Calculated properties

* α-cristobalite SiO2(101) with a single-silanol surface concentration of 4.9 × 10¹⁴ cm⁻², reaction O-SnBr3* + H2O → O-SnBr2(OH)* + HBr (co-reactant's ligand exchange; following O-H* + SnBr4 → O-SnBr3* + HBr; the grafted Sn is bonded to one O of the surface), slab area 1.63 nm² per cell: transition-state theory on HSE06-D3(BJ)//r2SCAN+rVV10 with a CCSD(T) cluster correction (remark: r2SCAN+rVV10 missed its lab check on barriers; the products lie above the transition state) log10 of the rate of crossing the barrier in s⁻¹ (from the gas at 1 Torr, per free site, 100 °C) -3.7, log10 of the rate of crossing the barrier in s⁻¹ (from the gas at 1 Torr, per free site, 200 °C) -2.9, log10 of the rate of crossing the barrier in s⁻¹ (from the gas at 1 Torr, per free site, 300 °C) -2.3, log10 of the rate of crossing the barrier in s⁻¹ (from the gas at 1 Torr, per free site, 400 °C) -1.9, log10 of the rate constant of crossing the barrier in s⁻¹ (from the adsorbed state, 100 °C) -2.8, log10 of the rate constant of crossing the barrier in s⁻¹ (from the adsorbed state, 200 °C) 0.3
* Ge(111) with a monolayer of H (one on each outermost Ge atom), etch step (*Ge)GeH2F + HF(g) → *GeH + GeH2F2(g) (HF breaking the last Ge-Ge back bond), supercell cross-section 1.25 nm²: transition-state theory on r2SCAN+rVV10 (remark: this method missed its lab check on barriers) log10 of the rate of crossing the barrier in s⁻¹ (from the gas at 1 Torr, per free site, 25 °C) -17.9, log10 of the rate of crossing the barrier in s⁻¹ (from the gas at 1 Torr, per free site, 250 °C) -9.1, log10 of the rate of crossing the barrier in s⁻¹ (from the gas at 1 Torr, per free site, 600 °C) -4.3, log10 of the rate constant of crossing the barrier in s⁻¹ (from the adsorbed state, 25 °C) -15.1, log10 of the rate constant of crossing the barrier in s⁻¹ (from the adsorbed state, 250 °C) -3.5, log10 of the rate constant of crossing the barrier in s⁻¹ (from the adsorbed state, 600 °C) 2.7
* Si(001)-(2×1):H surface, apart from the reacting sites, reaction SiH2I2(g) → SiH2I* + I* (dissociative adsorption) at neighbouring atoms of two dimers in one row (bare Si and bare Si), periodic surface cell, 2.36 nm²: transition-state theory on RPBE//r2SCAN+rVV10 (remark: r2SCAN+rVV10 missed its lab check on barriers; a barrierless path may exist) log10 of the rate of crossing the barrier in s⁻¹ (from the gas at 1 Torr, per free site, 400 °C) -1.7, log10 of the rate of crossing the barrier in s⁻¹ (from the gas at 1 Torr, per free site, 600 °C) -1.1, log10 of the rate of crossing the barrier in s⁻¹ (from the gas at 1 Torr, per free site, 800 °C) -0.7, log10 of the rate of crossing the barrier in s⁻¹ (from the gas at 1 Torr, per free site, 1000 °C) -0.4